First-principles data

monoclinic (P21/c) HfO2 with Ce on 9.38% of the cation sites, stress-free, one quasi-random Hf29Ce3O64 cell; LDA; shortest lattice parameter of the pseudocubic cell 5.098 angstrom; intermediate edge length of the pseudocubic cell 5.172 angstrom; longest cell edge in the pseudocubic setting 5.252 angstrom
monoclinic (P21/c) HfO2 with Sc on 3.12% of the cation sites and Ta on 3.12% of the cation sites, stress-free, one quasi-random Hf30ScTaO64 cell; HSE (remark: not checked against measurements); shortest lattice parameter of the pseudocubic cell 5.121 angstrom; intermediate edge length of the pseudocubic cell 5.168 angstrom; longest cell edge in the pseudocubic setting 5.298 angstrom